First-principles data

Formula  Space group  Case  Functional  Remark  Result
MoP  P-6m2, #187  free-standing 1.13 nm thick (11-20) film, 7 layers of atoms, upper face decorated with ordered hydrogen adatoms at an areal density of 5.6 nm⁻²  PBEsol on rescaled r²SCAN geometries  not checked against measurements  adsorption energy per H atom (against ½ H2, negative if bound, without zero-point energy) -0.74 eV
ordered Hf0.5Zr0.5O2  Pc, #7  germanium incorporated on the hafnium sublattice, N↑ − N↓ equivalent to 0 μB at q = 0 and 1 μB at q = -1  HSE06  one charge is never the lowest (negative U); such values missed their lab check  relaxation energy (charge 0, from the geometry of charge -1) 1.84 eV
gaseous Mo(iPrCp)H2  -  name: dihydrido(isopropylcyclopentadienyl)molybdenum  G0W0@ωB97X-D3(BJ)//ωB97X-D3(BJ)  not checked against measurements  binding energy of occupied level 25 (counted from the highest, with levels of like energy grouped) 19.9 eV; binding energy of occupied level 26 (counted from the highest, with levels of like energy grouped) 22.4 eV; binding energy of occupied level 27 (counted from the highest, with levels of like energy grouped) 23.0 eV; binding energy of occupied level 28 (counted from the highest, with levels of like energy grouped) 25.5 eV; binding energy of occupied level 29 (counted from the highest, with levels of like energy grouped) 27.5 eV
adsorbate-free W (110) facet  -  O atom (in C3NiO3; bonded to C, and to W of the surface; one of 2 alike) of the adsorbed product of the step Ni(CO)4 → Ni(CO)3* + CO*, coverage 0.88 × 10¹⁴ cm⁻²  PBEsol ΔSCF on r²SCAN+rVV10 geometries  not checked against measurements; the product may have lower forms  core-level O 1s binding-energy shift (relative to O bonded to C in gaseous Ni(CO)4, after adding the adsorbate-free surface's work function) -4.49 eV
4H-CSi  -  defect pair of scandium incorporated on the silicon sublattice and fluorine incorporated on the carbon sublattice, 4H polytype, charge +1, spin 1/2, on the hexagonal site of C and the quasi-cubic site of Si, about Cs symmetry, nucleus: C with 4 Si at 1.87 to 1.89 Å, 4.57 Å from the atom with the most spin  PBEsol on HSE06 geometries  -  isotropic ¹³C hyperfine coupling a 14.1 MHz; axial ¹³C hyperfine coupling b (A∥ = a + 2b) 1.97 MHz; net spin on the atom (in its Voronoi cell) 0.020 electrons
m-phase Hf0.25Zr0.75O2 (P21/c) with a silicon content of 6.25% of all cations  -  stress-free, Zr23Hf7Si2O64 SQS supercell, one configuration  HSE06 on r²SCAN+rVV10 geometries  not checked against measurements; a more distorted form of the stress-free polar phase is lower  energy relative to the polar Pca21 phase -65.1 meV per formula unit
the gas-phase protolysis TaCl5 + CH3CH2OH → Ta(CH3CH2O)Cl4 + HCl  -  -  ωB97X-D3(BJ)  -  Ta-Cl distance (reacting bond in the first reactant) 2.27 Å; Ta-Cl Mayer bond order (reacting bond in the first reactant) 1.22; Hirshfeld charge on the Ta in the first reactant 0.61 e; H-O distance (reacting bond in the second reactant) 0.96 Å; H-O Mayer bond order (reacting bond in the second reactant) 0.98
Al(OH)F(H2O)–NHAl(OH)2(H2O) + H3O⁺(aq) (Al–N acid hydrolysis, AlN cluster model)  -  explicit solvation by 3 extra waters, 1 molar etchant, hydrolytic mechanism  r²SCAN-D4/SMD//B3LYP-D4  this method missed its lab check; the metal has fewer neighbors than in many solids, so may react far more easily than its film; the metal may hold too few waters; ωB97M-V's barriers on metals are below measured ones; forms with a further bridge, which can be much lower, were left out  Gibbs energy barrier at 25 °C (largest rise from the reactants or any minimum reached first) 66.2 kJ/mol; log10 of the Eyring rate per bond in s⁻¹ (25 °C, 1 mol/L of etchant) 1.2
reaction HfH(NH2)(Cp)* → Hf(NH2)(Cp)* + H* on Hf/N-terminated HfN(100)  -  -  RPBE//rev-vdW-DF2  this method puts whole depositions too far uphill  reaction energy (each species adsorbed separately) 0.51 eV
α-cristobalite SiO2(101) with 4.9 single silanols per nm²  -  band of the scissor of CH2 bonded to C and N (mixed with the scissor of CH2 bonded to two C; 3 modes per cell) at the reacting site after the step O-H* + SiMe3(NC4H8) → O-SiMe2(NC4H8)* + CH4, 1.6 nm² cell  r²SCAN+rVV10  such values missed their lab check in r2SCAN+rVV10; the product may have lower forms  harmonic wavenumber (intensity-weighted mean) 1491 cm-1; harmonic wavenumber with D in place of H 1082 cm-1
otherwise H-saturated Si(111) surface  -  band of the bend of SiH bonded to three Si (4 modes per cell) beside the reacting site before the step SiH2Cl2(g) → SiHCl2* + H* (at two neighbouring top atoms (bare Si and bare Si)), in-plane cell area of 1.2 nm²  PBEsol  -  harmonic wavenumber (intensity-weighted mean) 591 cm-1
wurtzite GaN  P63mc, #186  defect pair of fluorine incorporated on the nitrogen sublattice and boron incorporated on the gallium sublattice, charge +1, spin 1/2, about C1 symmetry, nucleus: F with 2 Ga at 1.95 to 1.97 Å, part of the defect, 2.59 Å from the atom with the most spin  DD-PBE0 on HSE06 geometries  this charge is never the stable one  isotropic ¹⁹F hyperfine coupling a 1301 MHz; axial ¹⁹F hyperfine coupling b (A∥ = a + 2b) 95.3 MHz; net spin on the atom (in its Voronoi cell) 0.125 electrons
short-circuited IrAl(110)/HfO2(001)/IrAl(110) capacitor with a ferroelectric Pca2_1 film  -  8 cation planes thick, CsCl-type IrAl strained to fit the film, abrupt single-domain model, polarization counted from cubic fluorite, polarized from bottom to top, with one O moved from the film's outermost layer into the electrode at the bottom interface, one per 79 Å², neutral cell  RPBE on r²SCAN+rVV10 geometries  the same calculation in r2SCAN+rVV10 missed its lab check  energy to move that O into the electrode 3.69 eV
Pt  Fm-3m, #225  P trapped at a vacancy, vacancy creation plus P insertion beside 8 Pt, PH3 dissociating to supply P and give off H2  r2SCAN  not checked against measurements; run without spin, though r2SCAN would give the crystal moments  solution energy (without zero-point energy) 0.03 eV; solution energy (with zero-point energy) -0.18 eV
reaction Ti(CH3CH(CH2)O)(CH3CH(CH3)O)* → Ti(CH3CH(CH3)O)* + CH3CH(CH2)O* on Si/Ti-terminated Ti5Si3(0001)  -  -  rev-vdW-DF2  this method missed its lab check; the program warned about an electronic state  activation barrier from the adsorbed reactant 1.60 eV
amorphous In-Ga-Zn oxide (In:Ga:Zn = 1:3:6)  -  O atom (bonded to 2 Ga and 1 Zn; 2.89 Å from the defect) at an O vacancy holding one H (charge -1; as H on metal; the missing O was bonded to 2 Ga and 2 Zn; nearest metals Zn at 1.8 Å, Zn at 2.2 Å, Ga at 2.7 Å, Ga at 3.1 Å and Ga at 3.4 Å)  r2SCAN  such values missed their lab check; a learned potential made the glass; it may ionize in a larger cell; metals trap two of the electrons, and in HSE06 such forms are almost never as stable as charge +1  quadrupole coupling C_Q of ¹⁷O 5.10 MHz; field-gradient asymmetry η 0.78
zinc blende AsGa  -  defect pair of a gallium vacancy and silicon incorporated on the gallium sublattice, charge 0, spin 1, about C1 symmetry, nucleus: As with 3 Ga at 2.44 to 2.46 Å, 3.91 Å from the atom with the most spin  HSE06  the ground state is unsure; the isotropic part lacks core polarization; in a test radical the isotropic part was over 25% off the all-electron value  principal ⁷⁵As hyperfine value (smallest in size) 94.7 MHz; principal ⁷⁵As hyperfine value (middle in size) 99.1 MHz; principal ⁷⁵As hyperfine value (largest in size) 347 MHz
transition state 1 in the aqueous-phase Si–O scission of the SiO2 model cluster SiF3-OSiH3 by H3PO4  -  4 further explicit waters, etchant at 1 mol/L, associative path; at this point: Si-O forms  B3LYP-D4/C-PCM  -  Si-O distance (bond to the leaving group) 1.601 Å; magnitude of the imaginary frequency 156 cm-1; Si-O distance (forming bond) 2.274 Å; angle between the forming bond and the bond to the leaving group 83 degrees
Zn diffusion along the (11-21)[1-100] symmetric tilt grain boundary in hcp Ru  -  -  RPBE  the same calculation in r2SCAN missed its lab check  segregation energy from its most stable site in bulk Ru (negative if bound) -0.55 eV
HfO2  Pca21  Sr on Hf's site next to Ta on Hf's site, charge -2, spin 1/2, about C1 symmetry, nucleus: Sr with 8 O at 2.27 to 3.05 Å, part of the defect, 3.7 Å from the atom with the most spin  r²SCAN on HSE06 geometries  the electron may be partly the host's own; the isotropic part lacks core polarization  isotropic ⁸⁷Sr hyperfine coupling a -0.08 MHz; axial ⁸⁷Sr hyperfine coupling b (A∥ = a + 2b) -0.09 MHz
interstitial hydrogen in amorphous InGaZnO4 quenched at 270 K/ps  -  sample #4, 168 atoms  r²SCAN + transition-state theory  a learned potential made the glass; not checked against measurements  ratio of the proton's diffusivity to the deuteron's (at 100 °C) 1.9
zinc blende GaSb  F-43m, #216  sulfur incorporated on the antimony sublattice, charge state +1  PBEsol  -  distance from S to Ga (the 4 nearest Ga) 2.54 Å
cuprite (Cu2O)  -  interstitial nickel, lowest-energy structure on the migration pathway  PBEsol  a rival form or path lies close; not checked against measurements  relaxation volume (charge 0) 0.3 Å³
the reaction cyclo[CH2CH2CH2CHCH]* → cyclo[CH2CH2CHCHCH]* + H* on Al-terminated D023-ZrAl3(110)  -  -  RPBE//rev-vdW-DF2  not checked against measurements  reaction energy (each species adsorbed separately) 0.27 eV
amorphous HfO2 layer between (001)-oriented TaN electrodes with an additional 4.8 oxygen atoms per square nanometre  -  Ta atom (bonded to 2 O at 1.97 to 2.10 Å and 4 N at 2.00 to 2.16 Å; bonded to the added N; 0.6 Å outside the electrode's outer plane) at interstitial N (1.6 Å into the amorphous HfO2 from the electrode's outer plane) in a stack  PBEsol ΔSCF on r²SCAN geometries  atoms' shifts narrowly missed their lab check; one small model of the interface; the stack has a lower, rebuilt form; includes a wider rearrangement of the stack  difference of the Ta 4f binding energy from that of gaseous TaF5 (the solid's counted from the Fermi level, and the gas's from the vacuum level) -10.98 eV; core-level Ta 4f binding-energy shift (relative to the mean line inside the electrode without the defect) 0.41 eV; initial-state part of the Ta 4f shift (relative to the mean line inside the electrode without the defect) 0.11 eV; final-state (screening) part of the Ta 4f shift (relative to the mean line inside the electrode without the defect) 0.30 eV
gaseous Mg(OH)(acac)⁻  -  doublet, anion of: (acetylacetonato)(hydroxo)magnesium  ωB97X-D3(BJ)  -  Hirshfeld charge on the Mg atom 0.59 e; Hirshfeld charge on the hydroxo ligand -0.46 e; Hirshfeld charge on the acetylacetonato ligand -1.13 e; Hirshfeld spin population on the Mg atom 0.02; Hirshfeld spin population on the hydroxo ligand 0.00; Hirshfeld spin population on the acetylacetonato ligand 0.98
inward transport of nitrogen atoms at the (100)-oriented rhodium surface  -  adsorbed nitrogen at 5.2 atoms per nm² (3 per cell), only the most loosely bound atom leaving the adlayer, from its most favorable surface site to its most favorable site at most 2.15 Å below the surface  RPBE on rescaled rev-vdW-DF2 geometries  not checked against measurements  overall barrier (without zero-point energy) 1.38 eV
amorphous indium gallium oxide with an atomic In:Ga ratio of 2:1  -  In atom (with a share of the trapped electrons; neighbours O at 2.09, 2.11 and 2.25 Å; nearest metal In at 2.89 Å; 1.64 Å from the defect) at an O vacancy (charge 0; the missing O was bonded to 3 In; nearest metals In at 1.6 Å, In at 1.9 Å, In at 2.3 Å, In at 3.3 Å and In at 3.5 Å)  r2SCAN  a learned potential made the glass  gain of s electrons in the atom's sphere (relative to the same atom without the defect) 0.14
SiO2 on 4H-SiC(11-20)  -  O atom (bonded to 2 Si at 1.62 to 1.63 Å with an angle of 139°; 3.2 Å from the defect's centre; 3.5 Å into the amorphous SiO2 from the other interface) at interstitial C (charge -1; spin moment 1 μB; 4.5 Å into the amorphous SiO2 from the interface) in a stack  r²SCAN ΔSCF on HSE06 geometries  atoms' shifts narrowly missed their lab check; one small model of the interface; the mean of any spin-split line  core-level O 1s binding-energy shift (relative to the mean line inside the amorphous SiO2 without the defect) -0.24 eV
amorphous InGaZnO_x (In/Ga/Zn molar ratio 2/3/1)  -  Ga atom (bonded to 4 O; 3.90 Å from the defect) at interstitial H (charge +1; as a hydroxyl; nearest metals Ga at 2.4 Å, Ga at 2.5 Å, In at 2.7 Å, Ga at 2.9 Å and Ga at 3.0 Å)  LAK on r²SCAN geometries  such values missed their lab check; a learned potential made the glass  quadrupole coupling C_Q of ⁷¹Ga 17.1 MHz
an extra Zr atom in amorphous Ni50Ta50  -  relaxed from the largest voids, mean over sites  PBEsol on r²SCAN geometries  not checked against measurements; a learned potential made the glass  solution energy (against bulk Zr) 0.62 eV; solution energy at the easiest hop's saddle (against bulk Zr) 2.30 eV
B on Cu's site in amorphous Cu50Ta50  -  mean over sites  r2SCAN  this method missed its lab check; a learned potential made the glass; only 1 site gave a value; sites were chosen for an easy hop of the host's atom  activation energy of the vacancy hop relative to Cu's own (barrier difference less binding) -0.20 eV